Calculated properties

* Ir6ZnAl5 in Cmmm: r²SCAN ΔHf -0.97 eV/atom
* Nb2Ni2Zn3 in C2/m, monoclinic: r²SCAN ΔHf -0.16 eV/atom
* SrCu4Sn2 in I4/mcm, tetragonal: GGA-PBEsol ΔHf -0.25 eV/atom
* Lu2Al3P3S3 in Pmm2: PET-OMat-S (machine-learned potential) ΔHf -1.06 eV/atom
* CaMgPF in P4/nmm, tetragonal: r²SCAN+rVV10 ΔHf -2.25 eV/atom
* UMo2 in Cmcm, orthorhombic: OFR2 (remark: doubtful: it includes the strain energy of another functional's geometry) ΔHf 0.32 eV/atom
* B6NP4As in P3m1: PET-MAD-S 1.6 (machine-learned potential) ΔHf -0.26 eV/atom
* MoNi2Si2 in I4/mmm: GGA-PBEsol ΔHf -0.43 eV/atom
* Pb3ZnTe4 in R-3m, rhombohedral: PET-MAD-S 1.6 (machine-learned potential) ΔHf -0.43 eV/atom
* BaMnSi in P213: GGA-PBE ΔHf -0.05 eV/atom
* Cu9AuSn2 in P4/mmm, tetragonal: PET-OMat-S (machine-learned potential) ΔHf 0.01 eV/atom
* BaLaCuS2Se in Cmcm, orthorhombic: r²SCAN ΔHf -1.95 eV/atom
* Rb2TlBr3 in Immm, orthorhombic: GGA-PBEsol ΔHf -1.54 eV/atom
* AuScO2 in R-3m, rhombohedral: HSE ΔHf -2.33 eV/atom
* Tl2MgFCl3 in Immm, orthorhombic: r²SCAN+rVV10 (remark: doubtful: it includes the strain energy of another functional's geometry) ΔHf -1.96 eV/atom
* CuNbO3 in R-3: MACE-MPA-0 (machine-learned potential) ΔHf -1.93 eV/atom